formula & functional & valence band discontinuity ΔE$_v$ (positive if higher in the film) [eV] & conduction band discontinuity ΔE$_c$ (positive if higher in the film) [eV] \\
\hline
rhombohedral GeTe(11$\bar{2}$0) on cubic CrN(100) & r2SCAN+rVV10 with HSE06 band edges & 0.630 & -0.283 \\